Computed values

According to r2SCAN+rVV10, the band of the Ge-B stretch of BH2 bonded to two Ge (mixed with the skeletal bend at GeH bonded to B, Ge and two Si; the higher in wavenumber of 2 such; one mode per cell) at the reacting site after the step BH3(g) → BH2* + H* (at the two atoms of one dimer (bare Ge and bare Ge)) on (2×1) reconstruction of clean Si(001) (cell area 2.4 nm²) (remark: the product may have lower forms) has a harmonic normal-mode frequency of 595 1/cm and a harmonic wavenumber with deuterium substituted for hydrogen of 517 1/cm.